Calculations on Pd6TeSe5 [#155] with DFT (PBE) yield a mean density of states in a window of roughly ±0.4 eV centred on EF of 0.543 states/eV per atom.
Calculations on a Si_As center in AuCu2AsS4 [#111] (1 out of 4) with DFT (PBEsol) (remark: doubtful) yield a mean density of states in a window of roughly ±0.4 eV centred on EF of 0.430 states/eV per atom.
Calculations on a vanadium dopant on a tantalum site in TaCuS2 [#186] (1 out of 8) with DFT (PBE) yield a mean density of states in a window of roughly ±0.4 eV centred on EF of 0.074 states/eV per atom.
With rev-vdW-DF2, we obtain for Nb2S3Se [P3m1] (remark: doubtful) a mean density of states in a window of roughly ±0.4 eV centred on EF of 0.691 states/eV per atom.